Calculated properties

Pd3S8 (R-3), P substituting for S (4-fold site), 1 in 24; GAM; average DOS within approximately ±0.4 eV of the Fermi level: 0.485 states/eV per atom
B3AlNAsP2 (Pm); MGGAC; hole effective mass mh* harmonically averaged over directions: 0.309 m_0
Ni12TiSb3 (P4/mmm), Au_Ni (site 2 of 5), with 4.17% gold; OFR2; average DOS within approximately ±0.4 eV of the Fermi level: 0.731 states/eV per atom
Ti2CoGa (P4/mmm); HSE; average DOS within approximately ±0.4 eV of the Fermi level: 0.551 states/eV per atom
ullmannite-type BiIrS; MN15; theoretical bandgap energy: 3.16 eV
Nb3Ir (Pm-3n), Bi substituting for Ir, 1 in 8; optB86b-vdW (remark: doubtful: it includes the strain energy of another functional's geometry); substitution energy: 2.53 eV
Ir8V (I4/mmm); MACE-MPA-0 (machine-learned potential); V/N: 14.3 A^3/atom
Sn3Ni (P6_3/m), (0001) slab, 7.9-Å-thick slab; rVV10; WF: 4.23 eV
Al6Pd4NbHf5 (Amm2); PET-OMAD-S (machine-learned potential); V/N: 17.7 A^3/atom
ZrCdF6 (Fm-3m), (001) slab, 4.2-Å-thick slab; HSEsol; VBM depth below vacuum: 10.69 eV
Sr3Ca3Ga4P8 (C2); GGA-PBEsol; electron band mass: 0.39 m_0
TaPt5, (110) film, about 14 Å thick ({311} on the underlying cubic axes), with Ni for the outermost Pt; HSE; WF: 4.87 eV
NiTbMg (Cmcm), (001) slab, 9.9-Å-thick slab; GGA-PBEsol; WF: 3.31 eV
cubic TaC, Ca_Ta, site fraction 1/27; r²SCAN (remark: doubtful: the cell may not be fully relaxed); average DOS within approximately ±0.4 eV of the Fermi level: 0.283 states/eV per atom
Ni3CuAl2 (Cmmm), (100) surface, 3.5 Å film; r²SCAN; γ_surf: 2.21 J/m²
InGaAlAs3 (C2), Sb substituting for As (next to 1 Al, 1 Ga and 2 In), 1 in 18; r²SCAN; substitution energy: 0.72 eV
Ni3Ta (P6_3/mmc); PBEsol+DMFT; largest paramagnetic-state d-shell local moment at long times: 0.000 μB; largest instantaneous d-shell magnetic moment: 1.035 μB; m*/m_band: 1.175
CaSrNCl (R3m); SCAN+rVV10 (remark: doubtful: it includes the strain energy of another functional's geometry); heat of formation: -1.81 eV/atom
Zr3CaN4 (P6_3/mmc), Hf_Zr (site 2 of 2), site fraction 1/18; r²SCAN; cell parameter a: 3.264 angstrom; unit-cell parameter c: 21.87 angstrom; average bond length at the dopant site (6 nearest neighbors): 2.238 angstrom; change in average atomic volume: -0.139 %
W2Mo2Ni (P1); GGA-PBEsol; theoretical bandgap energy: 0.00 eV
CuV12Ge3 (Pmmm), Va_V⁰ (site 1 of 5), 32-atom supercell, referenced to the pure elements; SOGGA11 (remark: doubtful: it includes the strain energy of another functional's geometry); ΔEf: 1.04 eV
Al4RhSrSi2 (P4/mmm), Tl_Al, site fraction 1/16; GGA-PBEsol; substitution energy: 1.52 eV
Ag2CoSc3 (Cmmm); SevenNet-l3i5 (machine-learned potential); lowest zone-center optical phonon frequency (negative if imaginary): -28.19 cm⁻¹
NiAgO2 (C2/m), (100) slab, 5.2-Å-thick slab; r2SCAN+rVV10; net magnetization: 0.25 μ_B/atom